DFT results

Task: estimate the r2SCAN meta-GGA result for Ac2CrTeO8 (P-1).
Answer: net magnetization 0.0 μB per atom

Q: What does r2SCAN meta-GGA give for Ti$_6$TaRu$_5$ (Immm)?
A: The bulk modulus B is 211 GPa.

Task: estimate the r2SCAN meta-GGA result for Ti5TaC3 (C2/m).
Answer: interband ε$_2$ averaged over 800–2500 nm 21

Q: What does r2SCAN meta-GGA give for Sr$_3$Ca$_4$Sn$_3$N$_2$ (Cmmm)?
A: The second-order elastic constant C$_{44}$ is 31.7 GPa, the second-order elastic constant C$_{55}$ is 38.9 GPa and the second-order elastic constant C$_{66}$ is 46.6 GPa.

Q: What does r2SCAN meta-GGA give for Sr$_4$Pt$_9$Al$_{13}$ (P$\bar{6}$m2)?
A: The Re(ε) at 633 nm is -9.2 and the ε$_2$ at 633 nm is 15.

Q: What does r2SCAN meta-GGA give for Zr$_2$TiNi$_2$ (P4/mbm)?
A: The volume is 17 Å³/atom.

Task: estimate the r2SCAN+rVV10 result for FrLuZnTe$_3$ (Cmcm).
Answer: volume 35 Å³/atom

Task: estimate the r2SCAN+rVV10 result for BaCuSb$_3$ (Cmcm).
Answer: electron occupation of the 5p subshell per barium atom 6.0, centroid of the occupied Ba 5p PDOS (E$_F$ = 0) -14.10 eV, electron occupation of the 3d subshell per copper atom 9.8, centroid of the occupied Cu 3d PDOS (E$_F$ = 0) -3.33 eV, electron occupation of the 5s subshell per antimony atom 1.8 and centroid of the occupied Sb 5s PDOS (E$_F$ = 0) -9.33 eV

Task: estimate the r2SCAN meta-GGA result for Ag$_5$SF$_5$ (C2/m).
Answer: average atomic basin volume of silver from Bader analysis 17.3 Å^3, average atomic basin volume of sulfur from Bader analysis 17.2 Å^3 and average atomic basin volume of fluorine from Bader analysis 13.8 Å^3

Task: estimate the r2SCAN+U result for Mg$_3$VO$_4$ (Pm$\bar{3}$m).
Answer: net magnetization 0.0 μB per atom

Q: What does r2SCAN meta-GGA give for Ti$_5$Co$_3$ (P4/mmm)?
A: The G is 80.0 GPa, the Young's modulus E is 202 GPa, the transverse contraction ratio is 0.26, the calculated density is 6.09 g/cm3, the bulk modulus (K) is 143 GPa and the universal anisotropy index A^U is 0.11.

Q: What does r2SCAN shifted to the HSE06 gap give for Ra3MgTaNbO9 (P3m1)?
A: The n(0) is 2.08, the optical dielectric constant is 4.33, the index of refraction n for 589 nm light is 2.13, the Δn (long-wavelength limit) is 0.021, the birefringence at a wavelength of 589 nm is 0.024 and the Abbe number is 32.

Task: estimate the r2SCAN+rVV10 shifted to the HSE06 gap result for C$_{12}$H$_{12}$BiBr$_3$N$_2$ (P$\bar{1}$).
Answer: index of refraction at 589 nm for light polarized 33° from the c-axis 1.85, refractive index for 589 nm light polarised at an angle of 37° to the b-axis 1.96 and principal refractive index at 589 nm (51° from a) 2.08

Task: estimate the HSE06 hybrid DFT result for Li$_2$MgMnBr$_6$ (R3).
Answer: largest unsigned sphere-projected magnetic moment among manganese sites 4.57 Bohr magnetons

Task: estimate the r2SCAN+U result for CuCo2(AsO4)2 (P-1).
Answer: average copper spin moment with its induced spin polarisation included 1 Bohr magnetons and average cobalt spin moment with its induced spin polarisation included 3 Bohr magnetons

Task: estimate the r2SCAN meta-GGA result for Y$_3$Pt$_7$Ag$_2$ (R$\bar{3}$m).
Answer: L* 82, a* (CIELAB colour) -2, CIELAB b* -2 and CIELAB chroma C* 3

Task: estimate the r2SCAN+rVV10 result for Y$_2$GeSe$_4$ (Fd$\bar{3}$m).
Answer: second-order elastic constant C$_{11}$ 64.8 GPa, second-order elastic constant C$_{12}$ 45.5 GPa and second-order elastic constant C$_{44}$ 8.7 GPa

Task: estimate the r2SCAN shifted to the HSE06 gap result for Na₃Cr₃USe₈ (R-3m).
Answer: ordinary refractive index at 589 nm 3.36 and n$_c$(589 nm) 2.59

Q: What does r2SCAN meta-GGA give for Zr2AuAl2 (P4/mbm)?
A: The L* is 77, the a* (CIELAB colour) is 1, the CIELAB b* is -1 and the CIELAB chroma C* is 2.

Q: What does r2SCAN+rVV10 give for Rb$_2$PbZrSe$_4$ (P2/m)?
A: The shortest Zr–Se bond length is 2.69 angstrom, the shortest Pb–Se bond length is 3.01 angstrom and the shortest Rb–Se bond length is 3.29 angstrom.

Q: What does r2SCAN+U give for MgFe2(PO4)2(OH)2·8H2O (P-1)?
A: The bulk modulus B is 54 GPa.

Task: estimate the HSE06 hybrid DFT result for TlPuTe$_2$ (R$\bar{3}$m).
Answer: theoretical minimum vertical gap between the valence and conduction bands 2.02 eV

Q: What does r2SCAN meta-GGA give for LaCuSi3 (I4mm)?
A: The shortest Cu–Si bond length is 2.41 angstrom and the shortest La–Si bond length is 3.18 angstrom.

Q: What does r2SCAN meta-GGA give for La$_5$Mg$_2$Ru$_3$ (I2$_1$3)?
A: The shortest Mg–Ru bond length is 2.77 angstrom and the shortest La–Ru bond length is 2.87 angstrom.